formula  symmetry  functional  result
Nb2TaVC4  R-3m  MACE-MPA-0 (machine-learned potential)  modulus of rigidity (Hill average) 188.2 GPa; VRH-averaged elastic modulus E 473.4 GPa; C$_{11}$ 573.3 GPa; C$_{12}$ 191.0 GPa; C$_{13}$ 224.6 GPa; C$_{33}$ 500.4 GPa
LuSc2Sn3O6  C2/m  SevenNet-l3i5 (machine-learned potential)  modulus of rigidity (Hill average) 52.01 GPa; VRH-averaged elastic modulus E 135.3 GPa; highest Γ-point phonon frequency of the simulation cell 563.0 cm-1; enthalpy of mixing ΔH$_{mix}$ from the R$\bar{3}$m end members ScSnO$_2$ and LuSnO$_2$ -1.291 meV per atom; isotropic Poisson ratio (VRH) 0.301; longitudinal sound velocity v$_l$ (polycrystalline) 5.364 km s⁻¹
Al3PAs2  I4/mmm  MACE-MPA-0 (machine-learned potential)  modulus of rigidity (Hill average) 42.49 GPa; VRH-averaged elastic modulus E 109.7 GPa; C$_{11}$ 149.2 GPa; C$_{12}$ 76.40 GPa; C$_{13}$ 50.17 GPa; C$_{33}$ 139.6 GPa
Zr2V3Mn  R-3m  PET-OMat-S (machine-learned potential)  modulus of rigidity (Hill average) 40.78 GPa; VRH-averaged elastic modulus E 111.5 GPa; C$_{11}$ 191.2 GPa; C$_{12}$ 95.60 GPa; C$_{13}$ 118.8 GPa; C$_{33}$ 224.5 GPa
HfCl2IBr  Pc  PET-OMat-S+D3(BJ) (machine-learned potential)  modulus of rigidity (Hill average) 5.69 GPa; VRH-averaged elastic modulus E 14.45 GPa; highest Γ-point phonon frequency of the simulation cell 290.8 cm-1; enthalpy of mixing ΔH$_{mix}$ from the P2/c end members HfCl$_2$Br$_2$ and HfCl$_2$I$_2$ 3.159 meV per atom; isotropic Poisson ratio (VRH) 0.269
TaTiRu$_4$Rh$_2$  P4/mmm, No. 123  PET-OMat-S (machine-learned potential)  modulus of rigidity (Hill average) 107.0 GPa; VRH-averaged elastic modulus E 280.2 GPa; C$_{11}$ 415.1 GPa; C$_{12}$ 128.4 GPa; C$_{13}$ 202.1 GPa; C$_{33}$ 318.2 GPa
ordered FeSi$_{0.25}$Ge$_{0.75}$  Im$\bar{3}$m, No. 229  PET-OMat-S (machine-learned potential)  modulus of rigidity (Hill average) 74.64 GPa; VRH-averaged elastic modulus E 198.8 GPa; highest Γ-point phonon frequency of the simulation cell 304.5 cm-1; enthalpy of mixing ΔH$_{mix}$ from the Pm$\bar{3}$m end members FeSi and FeGe 28.81 meV per atom; isotropic Poisson ratio (VRH) 0.331; longitudinal sound velocity v$_l$ (polycrystalline) 5.942 km s⁻¹
CdIrF$_6$  R$\bar{3}$, No. 148  r2SCAN  modulus of rigidity (Hill average) 13.34 GPa; VRH-averaged elastic modulus E 34.72 GPa; C$_{11}$ 38.68 GPa; C$_{12}$ 15.54 GPa; C$_{13}$ 27.88 GPa; C$_{33}$ 60.29 GPa